DFT results

## Zn dopant at the fcc-Cu Σ7(111) twist GB, segregation site: most compressed Cu, boundary area per solute atom = 1.16 nm²
r²SCAN results
remark: this method missed its lab check
solute segregation energy, referenced to a substitutional site in bulk Cu (negative values favour segregation): 0.00 eV